First-principles data

With ωB97X-D3(BJ), we obtain for gaseous MgCl(NiPr2)⁻ (doublet, anion of: chloro(diisopropylamido)magnesium) a Hirshfeld charge on the Mg atom of 0.09 e, a Hirshfeld charge on the Cl atom of -0.48 e, a Hirshfeld charge on the diisopropylamido ligand of -0.61 e, a Hirshfeld spin population on the Mg atom of 0.83, a Hirshfeld spin population on the Cl atom of 0.05 and a Hirshfeld spin population on the diisopropylamido ligand of 0.12.

With DFT (r2SCAN), we obtain for a Zn atom (bonded to 6 O; 3.93 Å from the defect) at an O vacancy holding one H (charge -1; as H on metal; the missing O was bonded to 3 In and 1 Zn; nearest metals In at 1.8 Å, In at 2.1 Å, Zn at 2.2 Å, In at 2.3 Å and Ga at 3.2 Å) in a-InGaZnO (In:Ga:Zn = 2:1:1) (remark: not checked against measurements; a learned potential made the glass; it may ionize in a larger cell; metals trap two of the electrons, and in HSE06 such forms are almost never as stable as charge +1; without the cell's charged background, about 0.2 eV higher per unit of positive charge; with the core hole its sign may differ) an initial-state Zn 1s binding-energy shift (relative to its element's mean in the defect-free film) of -0.35 eV and an initial-state Zn 1s binding-energy shift (relative to the same atom without the defect) of 0.04 eV.

With BEEF-vdW on rev-vdW-DF2 geometries, we obtain for an ordered monolayer of the phosphonic acid C6H7O3P (R-PO(OH)2 → RPO3* + H2, R = phenyl) on pristine (111) facet of Ir (molecular coverage 4.49 nm⁻², 2 per periodic cell) (remark: not checked against measurements) a work function of the uncoated surface of 5.72 eV.

Calculations on the reaction O-AlBr2* + H2O → O-AlBr(OH)* + HBr (co-reactant's ligand exchange; following O-H* + AlBr3 → O-AlBr2* + HBr; the grafted Al is bonded to one O and two OH of the surface) on α-phase Al$_{2}$O$_{3}$(0001) surface after hydroxylation, with an areal density of bridging OH of 15.3 nm⁻² (1.37 nm² simulation cell) with r2SCAN+rVV10 (remark: this method missed its lab check on barriers; a lower path may exist; other bonds change too; the saddle may be that of another motion) yield an overall barrier (largest rise from any state to a later one, desorption included) of 1.04 eV.

With rev-vdW-DF2, we obtain for the elementary step CCHCH$_{2}$CHCCHCHCO* + * → CHCHCCHCH$_{2}$CHC* + CO* on Pt(111) a C-C distance in the transition state (breaking bond) of 1.99 Å, a magnitude of the transition state's imaginary frequency (rigid slab) of 508 cm-1, a net Bader charge on the adsorbate in the transition state of -0.29 e and a zero-point correction to the forward barrier of -0.09 eV.

With r2SCAN on r2SCAN+rVV10 geometries, we obtain for the reaction Si-N + H2 → Si-H + H-N of one molecule with one Si-N bond in Si$_{4}$O$_{5}$N$_{2}$ (amorphous) (one representative scissile bond of 1.73 Å making angles of 131° and 131° at N, first shells: 2 O and 2 N around the attacked Si, 3 Si around the leaving N) (remark: barely checked against measurements; a learned potential made the glass; probably about 0.2 eV too low, to judge by coupled cluster on molecules; the attacked bond doesn't fully break; a higher saddle may lie on the way) a transition-state energy (relative to the free gas and the empty glass) of 2.67 eV and an activation barrier (from the molecule's lowest state beside the bond) of 2.70 eV.

With DFT-PBEsol, we obtain for Mo diffusion along the (21-31) twin boundary in hcp Ru (remark: the same calculation in r2SCAN missed its lab check) an energy of the substitutional Mo above the most stable state of Mo there of 0.00 eV, an energy of the pair of substitutional Mo and a vacancy on Ru sites above the most stable state of Mo there of 1.39 eV and an energy of the Mo interstitial or interstitialcy above the most stable state of Mo there of 1.70 eV.

Calculations on NH$_{3}$-assisted hydrolysis of the Si–N bond in the silicon nitride cluster model Si(OH)$_{2}$F-NHSiH$_{3}$ in aqueous solution (3 additional explicit H₂O, etchant at 1 mol L⁻¹, alternative pathway (associative) rather than the lowest found) with ωB97M-V/C-PCM//B3LYP-D4 (remark: this method missed its lab check; a structure keeps a stray imaginary mode; ωB97M-V's Si-N barriers are far below those from measured etch rates) yield a Gibbs energy barrier at 25 °C (largest rise from the reactants or any minimum reached first) of 37.7 kJ/mol.

With HSE06+D3(BJ)//r2SCAN+rVV10, we obtain for Mg_6/ML-MoSe$_{2}$ (ML = monolayer) (most stable configuration found, no reaction with the surface) (remark: the same calculation in r2SCAN+rVV10 missed its lab check; a larger cell may hold a lower, longer shape; rests on an intact structure that is metastable against reacting with the surface) a binding energy per atom against isolated adatoms (positive if bound) of 0.48 eV, a binding energy per atom against free atoms (positive if bound) of 0.98 eV and an energy to split into adsorbed clusters of 4 and 2 atoms of 0.88 eV.

Calculations on a free-standing (110) slab, 1.06 nm thick, of OsAl (Pm-3m, cubic) (5-layer slab) with RPBE on rescaled r2SCAN geometries (remark: not checked against measurements) yield an excess energy over the bulk crystal (0 K) of 0.363 eV/atom and an excess energy per nominal surface area (0 K) of 2.24 J/m².

Calculations on an O vacancy near the interface of a HfO$_{2}$ and SiO$_{2}$ bilayer on Si(001), HfO$_{2}$ outermost (3.6 Å into amorphous HfO$_{2}$ from interface 3 (the second SiO$_{2}$/HfO$_{2}$ interface), site bonded to 3 Hf) with hybrid DFT (HSE06) (remark: one site in one model; not converged with the cell's size; a lower structure may be missing; this method missed its lab check; includes rebonding) yield a mass-weighted displacement ΔQ between the charge states (+2/0) of 20.2 amu^½ Å.

Calculations on a Nb atom occupying a Zr lattice site ($\mathrm{Nb_{Zr}}$) in baddeleyite (ZrO$_{2}$) (net spin moment: 0 μB for charge +1, 1 μB for charge 0) with DFT (r2SCAN) (remark: this method missed its lab check) yield a transition level above valence band (+1/0) of 3.22 eV and a transition level below conduction band (+1/0) of 0.93 eV.

With ωB97M-V/C-PCM//B3LYP-D4 with no outer waters, we obtain for the reaction of [Ta(C$_{2}$O$_{4}$)(OH)$_{4}$]⁻ with C$_{2}$H$_{2}$O$_{4}$ in water to give [Ta(C$_{2}$O$_{4}$)$_{2}$(OH)$_{2}$(H$_{2}$O)]⁻ and H$_{2}$O (ligand, in any protonation state: oxalate) (remark: not checked against measurements, and ωB97M-V/SMD's mean absolute error on binding constants is 9.3 log units) a log10 of the equilibrium constant at 25 °C of 5.8.

With DFT (r2SCAN), we obtain for a Zn atom (bonded to 4 O; 3.81 Å from the defect) at an O vacancy holding one H (charge +1; as H on metal; the missing O was bonded to 4 Zn; nearest metals Zn at 1.6 Å, Zn at 2.0 Å, Zn at 2.1 Å, Zn at 2.9 Å and Zn at 3.5 Å) in amorphous Ga-Zn-O with Ga:Zn = 1:5 (remark: not checked against measurements; a learned potential made the glass; without the cell's charged background, about 0.2 eV higher per unit of positive charge; with the core hole its sign may differ) an initial-state Zn 1s binding-energy shift (relative to its element's mean in the defect-free film) of -0.16 eV and an initial-state Zn 1s binding-energy shift (relative to the same atom without the defect) of -0.15 eV.

Calculations on the gas-phase dissociation La(NEtMe)2(OH)⁺ → La(NEtMe)(OH) + NEtMe⁺ (rearranged) with ωB97M-V//ωB97X-D3(BJ) (remark: not checked against measurements) yield a dissociation energy at 0 K of 2.23 eV.

With hybrid DFT (HSE06), we obtain for a Ga–vacancy defect pair ($\mathrm{Ga_{Al}}$–$\mathrm{v_{Al}}$) in wurtzite AlN (P6$_{3}$mc, hexagonal) (charge -1, spin 1, about C1 symmetry, nucleus: Al with 4 N at 1.87 to 1.90 Å, 1.87 Å from the atom with the most spin) (remark: the isotropic part lacks core polarization) a principal ²⁷Al hyperfine value (smallest in size) of -13.1 MHz, a principal ²⁷Al hyperfine value (middle in size) of -14.7 MHz and a principal ²⁷Al hyperfine value (largest in size) of -14.9 MHz.

Calculations on a Nb substitutional ($\mathrm{Nb_{C}}$) in C (Fd-3m, cubic) (charge 0, spin 1/2, about D2d symmetry, nucleus: C with 4 C at 1.54 to 1.56 Å, 2.96 Å from the atom with the most spin, mean of 4 alike) with r2SCAN on HSE06 geometries (remark: in a test radical the isotropic part was over 25% off the all-electron value) yield an isotropic ¹³C hyperfine coupling a of -2.28 MHz and an axial ¹³C hyperfine coupling b (A∥ = a + 2b) of 0.53 MHz.

Calculations on the band of the N-H stretch of weakly hydrogen-bonded NH bonded to two Si (9 modes per cell) on β-Si3N4(0001) with 6.0 F and 6.0 NH per nm² (slab model with a cell area of 1.5 nm²) with rev-vdW-DF2 yield a mean length of the stretching bonds of 1.023 Å.

With HSE06 on r2SCAN geometries, we obtain for a Ga atom (bonded to 4 O; 2.90 Å from the defect) at interstitial H (charge +1; as a hydroxyl; nearest metals Ga at 2.3 Å, Zn at 2.4 Å, Zn at 2.5 Å, Zn at 2.7 Å and Ga at 2.9 Å) in amorphous In-Ga-Zn oxide (In:Ga:Zn = 1:3:2) (remark: such values missed their lab check; a learned potential made the glass; includes a lasting rearrangement of the glass; the sign means little, as η is near 1) a quadrupole coupling C_Q of ⁷¹Ga of 19.0 MHz.

Calculations on Zr on Hf's site next to Zr on Hf's site in monoclinic HfO2 (P21/c) (charge -1, spin 1/2, about C1 symmetry, nucleus: Hf with 7 O at 2.04 to 2.26 Å, 3.56 Å from the atom with the most spin) with hybrid DFT (HSE06) yield a net spin on the atom (in its Voronoi cell) of 0.010 electrons and a net d spin on the atom (in its PAW sphere) of 0.010 electrons.

Calculations on the reaction Mo(NH2)(PF3)2* → Mo(NH2)(PF3)* + PF3* on Mo/N-terminated β-Mo2N(001) with r2SCAN+rVV10//rev-vdW-DF2 (remark: the same calculation in rev-vdW-DF2 missed its lab check; an earlier saddle may be higher; only an estimate, as no saddle converged) yield an activation barrier from the adsorbed reactant of 0.33 eV.

With r2SCAN+rVV10, we obtain for the reaction AsH2C(CH3)3(g) + CH3* → AsHC(CH3)3* + CH4(g) (exchange with a surface group; the molecule's H atom bonds to the surface group's C atom, and the rest of the molecule stays on the surface) at a surface Ga atom on otherwise adsorbate-free GaSb(110) surface (next to an H-covered Sb atom, in-plane cell area 1.58 nm²) (remark: not checked against measurements) an adsorption energy before reaction (negative if bound) of -1.04 eV, a reaction energy (from the separated reactants to the separated products) of -0.92 eV, a reaction energy (from the separated reactants to the adsorbed products, before desorption) of -1.12 eV and a desorption energy of the gaseous product of 0.20 eV.

Calculations on the transition state of the gas-phase abstraction SiH(N(CH3)2)3 + O → SiH(N(CH2)(CH3))(N(CH3)2)2 + OH (along the triplet reaction path) with ωB97X-D3(BJ) yield a C-H distance (breaking bond) of 1.13 Å, a C-H Mayer bond order (breaking bond) of 0.87, a O-H distance (forming bond) of 1.76 Å and a O-H Mayer bond order (forming bond) of 0.10.

With DFT (r2SCAN), we obtain for an O atom (bonded to 1 Ga and 2 Zn; 2.85 Å from the defect) at interstitial H (charge -1; as a hydroxyl; nearest metals Ga at 2.3 Å, Zn at 2.4 Å, Ga at 2.6 Å, Ga at 2.7 Å and Zn at 2.8 Å) in amorphous Ga-Zn-O with Ga:Zn = 1:2 (remark: such values missed their lab check; a learned potential made the glass; it may ionize in a larger cell; metals trap two of the electrons, and in HSE06 such forms are almost never as stable as charge +1) a quadrupole coupling C_Q of ¹⁷O of 4.52 MHz and a field-gradient asymmetry η of 0.77.